Within r²SCAN+rVV10, the etch step (*Si)2(*SiH)SiF + HF(g) + H2O(g) → (*Si)2SiF2 + *SiH2 + H2O(g) (HF breaking the Si-Si dimer bond, with H2O as the proton's relay; biaxially strained by +2%) on Si(100)-(2×1):H with one H per dimer atom (1.23 nm² cell) (remark: the saddle covers only part of the step) is found to have a Si-F distance at the transition state (a bond that the reaction forms) of 1.67 Å, a O-H distance at the transition state (a bond that the reaction forms) of 1.01 Å, a Si-H distance at the transition state (a bond that the reaction forms) of 2.10 Å, a F-H distance at the transition state (a bond that the reaction breaks) of 1.52 Å, a O-H distance at the transition state (a bond that the reaction breaks) of 1.05 Å and a Si-Si distance at the transition state (a bond that the reaction breaks) of 3.34 Å. The etch step (*NH)(*O)2SiF + HF(g) + HF(g) → (*NH)(*O)SiF2 + *OH + HF(g) (HF breaking the Si-O back bond, with a second HF as the proton's relay; NH in place of one of the site's O neighbours) on α-cristobalite SiO2(101) surface with 4.9 single silanols/nm² (1.63 nm² cell) was studied in r²SCAN+rVV10, where its Si-F distance at the transition state (a bond that the reaction forms) equals 1.94 Å, its F-H distance at the transition state (a bond that the reaction forms) equals 1.10 Å, its O-H distance at the transition state (a bond that the reaction forms) equals 1.00 Å, its F-H distance at the transition state (a bond that the reaction breaks, shorter of two) equals 1.18 Å, its F-H distance at the transition state (a bond that the reaction breaks, longer of two) equals 1.61 Å and its Si-O distance at the transition state (a bond that the reaction breaks) equals 1.78 Å.